Simulation summary

r2SCAN predicts that CuNi3O6 (P-1) (remark: the magnetic order is undecided) has a net moment of 0.10 μB/atom.

r2SCAN predicts that scheelite-type yttrium orthovanadate(001) surface has a surface energy of 0.84 J/m2.

r2SCAN+U predicts that BaCo(PO4)F (P2_12_12_1) has an energy of formation of -2.80 eV/atom.

r2SCAN predicts that BaPdO3 (Pm-3m) has an energy of formation of -1.48 eV/atom.

phonons at Γ and the response to a field (r2SCAN+rVV10) gives AgBi2Se3Cl (C2/m) (temperature: 900, bands: hse06, carriers: electrons, doping: 19) a static permittivity, as AMSET was given it of 46.0 and a polar phonon's effective energy of 18 meV.

r2SCAN+rVV10 gives the (010) surface of Y2Se3 (Fddd) a surface energy of 0.61 J/m2.

r2SCAN's bands with HSE06's correction to the gap (with spin-orbit coupling) predicts that Bi3Mo2SbO12 (P1) (temperature: 900, doping: 19) has a calculated band gap with spin-orbit coupling, negative for an overlap of 2.82 eV.

r2SCAN+U gives NaSrVF6 (P212121) a lowest optical vibration at Γ of 38 cm⁻¹.